Simulation summary

Q: What does r²SCAN+D3(BJ)-ATM give for Sn$_{2}$TiSr$_{3}$O$_{9}$ (P-3m1, No. 164)?
A: The hole effective mass (harmonic mean over directions) is 1.092 mₑ and the ω$_{max}$(Γ) of the simulation cell is 841.8 cm^-1.

Task: estimate the AM05 result for MoYN$_{3}$ (Ama2, No. 40).
Answer: hole effective mass (harmonic mean over directions) 0.816 mₑ

Task: estimate the r2SCAN result for CuSiBiS (R3m, No. 160).
Answer: hole effective mass (harmonic mean over directions) 0.161 mₑ

Q: What does MVS give for Rb$_{2}$GeCl$_{5}$Br (I4mm, No. 107) (remark: doubtful)?
A: The hole effective mass (harmonic mean over directions) is 1.583 mₑ.

Q: What does PBEsol give for Al3GaInN5 (Imm2) (remark: doubtful)?
A: The hole effective mass (harmonic mean over directions) is 0.661 mₑ.

Task: estimate the LDA result for Cd$_{2}$YSbO$_{6}$ (R3, No. 146).
Answer: hole effective mass (harmonic mean over directions) 2.701 mₑ

Task: estimate the r²SCAN+D3(BJ) result for BiPTe$_{2}$S (P2/m, No. 10) (remark: doubtful: the gap is so narrow that the bands may be inverted).
Answer: hole effective mass (harmonic mean over directions) 0.272 mₑ

Task: estimate the rVV10 result for Ga$_{3}$Hg$_{3}$TeSe$_{2}$I$_{3}$ (P31m, No. 157) (remark: doubtful: the gap is so narrow that the bands may be inverted).
Answer: hole effective mass (harmonic mean over directions) 0.323 mₑ